{"formula": "H-covered Ge(111)", "case": "reaction GeH3(g) + H* → GeH4(g) (abstraction by a radical) at a surface Ge atom, 1.25 nm² cell", "xc": "transition-state theory on rev-vdW-DF2//r²SCAN+rVV10", "remark": "r2SCAN+rVV10 missed its lab check on barriers", "log10 of the rate of crossing the barrier in s⁻¹ (from the gas at 1 Torr, per free site, 300 °C)": 3.7, "log10 of the rate of crossing the barrier in s⁻¹ (from the gas at 1 Torr, per free site, 400 °C)": 3.8, "log10 of the rate of crossing the barrier in s⁻¹ (from the gas at 1 Torr, per free site, 500 °C)": 3.9}
{"formula": "CH adsorbed on Si-terminated C54-TiSi2(111)", "xc": "rev-vdW-DF2", "remark": "this method missed its lab check", "formation energy (against CH4(g) and H2(g)) [eV]": 1.10}
{"formula": "amorphous phase of In-Ga-Zn-O with 4:2:3 cation stoichiometry", "case": "In atom (with a share of the trapped electrons; neighbours O at 2.13, 2.23, 2.26, 2.26 and 2.31 Å; nearest metal In at 2.75 Å; 2.09 Å from the defect) at an O vacancy holding one H (charge -1; as H on metal; the missing O was bonded to 3 In; nearest metals In at 1.4 Å, In at 2.1 Å, In at 2.3 Å, Zn at 2.9 Å and Zn at 3.3 Å)", "xc": "LAK on r²SCAN geometries", "remark": "such values missed their lab check, which had only other elements; a learned potential made the glass; it may ionize in a larger cell; metals trap two of the electrons, and in HSE06 such forms are almost never as stable as charge +1", "quadrupole coupling C_Q of ¹¹⁵In [MHz]": 189, "field-gradient asymmetry η": 0.43}
{"formula": "Pca2_1 HfO2:(Y,Sc) with 6.25% Y and 6.25% Sc on the cation sublattice and 3.12% charge-compensating V_O on the O sublattice", "case": "fully relaxed, one Hf28Y2Sc2O62 special quasirandom structure (SQS), single-domain, x_1 along the long axis and x_3 along P, with P referenced to fluorite", "xc": "DFT (LDA)", "remark": "not checked against measurements", "piezoelectric constant e33 [C/m²]": -1.13, "piezoelectric constant e31 [C/m²]": -0.57, "piezoelectric constant e32 [C/m²]": -1.15, "piezoelectric constant e15 [C/m²]": 0.04, "piezoelectric constant e24 [C/m²]": 0.69}
{"formula": "polar Pca2₁ phase of ZrO2 with 18.8 cat.% Ce", "case": "zero external stress, single Zr26Ce6O64 SQS cell, lowest-lying free (unconstrained) switching path found, 32-f.u. cell", "xc": "r²SCAN+rVV10", "volume per cation site (at the transition state) [Å³]": 35.26, "calculated band gap (at the transition state) [eV]": 2.35}
{"formula": "gaseous Ir(hfac)", "case": "name: (hexafluoroacetylacetonato)iridium", "xc": "binary-encounter-Bethe (BEB) theory on Hartree-Fock orbitals with an ωB97M-V threshold", "remark": "not checked against measurements; Hartree-Fock's electronic state may differ from DFT's", "peak total electron-impact ionization cross section [Å²]": 21.4, "electron energy at the peak of the ionization cross section [eV]": 100}
{"formula": "aluminum", "sg": "Fm-3m", "case": "arsenic replacing aluminum at the intrinsic stacking fault on the (111) plane", "xc": "RPBE on rescaled r²SCAN geometries (VASP)", "remark": "not checked against measurements", "segregation energy (on the site nearest the fault plane, negative if bound) [eV]": -0.089}
{"formula": "amorphous ternary oxide containing indium and gallium in a mole ratio of 3 to 1", "case": "O vacancy (charge +1; the missing O was bonded to 1 In and 2 Ga; nearest metals Ga at 1.7 Å, In at 2.1 Å, Ga at 2.1 Å, Ga at 3.2 Å and In at 3.2 Å)", "xc": "DFT-HSE06", "remark": "not checked against measurements; a learned potential made the glass", "energy relative to the mean of the two neighbouring charge states (positive if this form is never stable) [eV]": 0.60}
{"formula": "rutile titanium dioxide", "case": "Fe dopant on a Ti site, charge +1, spin 3/2, about C2v symmetry, nucleus: O with 1 Fe at 1.85 Å and 2 Ti at 1.98 to 2.07 Å, 1.85 Å from the atom with the most spin, mean of 4 alike", "xc": "DD-PBE0 on HSE06 geometries", "remark": "this charge is never the stable one; the ground state is unsure", "isotropic ¹⁷O hyperfine coupling a [MHz]": -3.94, "axial ¹⁷O hyperfine coupling b (A∥ = a + 2b) [MHz]": 5.27, "quadrupole coupling eQVzz/h of ¹⁷O [MHz]": -5.33, "net spin on the atom (in its Voronoi cell) [electrons]": 0.070}
{"formula": "gas-phase formation of HfH(CH3O)3 and CH3OSiH2SiH3 from Hf(CH3O)4 and Si2H6 via ligand exchange", "xc": "transition-state theory with Eckart tunneling on r²SCAN-D4//ωB97X-D3(BJ)", "remark": "not checked against measurements", "log10 of the rate constant in cm³ molecule⁻¹ s⁻¹ (100 °C, high-pressure limit)": -20.3, "log10 of the rate constant in cm³ molecule⁻¹ s⁻¹ (200 °C, high-pressure limit)": -18.2, "log10 of the rate constant in cm³ molecule⁻¹ s⁻¹ (300 °C, high-pressure limit)": -17.3, "log10 of the rate constant in cm³ molecule⁻¹ s⁻¹ (400 °C, high-pressure limit)": -16.7}
{"formula": "amorphous Al2O3 surface bearing 7.2 OH groups per nm²", "case": "reaction C8H17S* + H* → OctSH at a full inhibitor layer of 1-octanethiol (bound by OctSH + OH* → C8H17S* + H2O; 4.5 per nm²), A = 1.11 nm² per cell", "xc": "r²SCAN+rVV10", "remark": "this method missed its lab check on layers' densities and losses; one patch of a glass that a learned potential made; the slab has a lower form", "reaction energy (to the adsorbed products) [eV]": 0.71, "reaction energy (to the separated products) [eV]": 1.78, "desorption energy of the gaseous product [eV]": 1.07}
{"formula": "otherwise H-covered Si(110)", "case": "reaction Si2H6(g) → Si2H5* + H* (dissociative adsorption) at two bonded surface atoms (bare Ge and bare Ge), 1.25 nm² cell", "xc": "r²SCAN+rVV10", "remark": "not checked against measurements", "adsorption energy before reaction (negative if bound) [eV]": -0.41, "reaction energy (from the separated reactants to the product) [eV]": -1.82}
{"formula": "wurtzite AlN co-doped with Zn (8.33% of cation sites) and Ti (8.33% of cation sites)", "case": "(0001) film, ε_xx = ε_yy = -3%, single SQS cell (Al40Zn4Ti4N48)", "xc": "HSE06 on r²SCAN+rVV10 geometries", "remark": "this method missed its lab check", "calculated band gap (counting any defect levels) [eV]": 2.96}
{"formula": "the gas-phase dissociation BCl3(SMe2)⁻ (in loosely held pieces) → BCl2(SMe2)⁻ (as loosely held pieces) + Cl", "xc": "ωB97M-V//ωB97X-D3(BJ)", "remark": "not checked against measurements", "dissociation energy at 0 K [eV]": 4.52}
{"formula": "the reaction MoO(CH2CHCH2)* → Mo(CH2CHCH2)* + O* on Mo(321)", "xc": "r²SCAN+rVV10//rev-vdW-DF2", "remark": "the same calculation in rev-vdW-DF2 missed its lab check", "activation barrier from the adsorbed reactant [eV]": 0.53}
{"formula": "CrI2 + I⁺ + 2e⁻ channel in the electron ionization of gas-phase CrI3", "xc": "ωB97M-V//ωB97X-D3(BJ)", "remark": "not checked against measurements; includes a large, rough spin-orbit shift", "thermochemical threshold energy at 0 K [eV]": 11.60}